First-principles data

Calculations on GaBNSb (space group P3m1) (+2.4% biaxial strain in the (0001) plane) with LDA yield a volume per atom of 15.2 Å^3/atom.
Calculations on PF3 (space group Ama2) with HSE06+D3(BJ) yield a volume per atom of 18.5 Å^3/atom.